Calculated properties

transition-state theory on rev-vdW-DF2//r2SCAN+rVV10 (no better than guessing on published processes) run on W(110) (clean) vs. a-SiO2 (4.1 OH nm⁻²), initial uptake of methoxo(methyl)bis(methylcyclopentadienyl)hafnium after the inhibitor bis(dimethylamino)dimethylsilane (100 Pa; a full layer wherever it stays), partial pressure of the precursor: 10 Pa (remark: this method missed its lab check on sticking probabilities; first steps on ideal surfaces, not a film's selectivity; one patch of a glass that a learned potential made; the reference surface relaxed to a lower form; the slab has a lower form; this approach missed its lab check on selectivity; uptake on SiO2 may be too high; uptake on W(110) may be too high) finished: lg of the substrate-to-substrate uptake rate ratio, W(110) divided by SiO2, T = 150 °C = 0.7, lg of the substrate-to-substrate uptake rate ratio, W(110) divided by SiO2, T = 250 °C = 0.2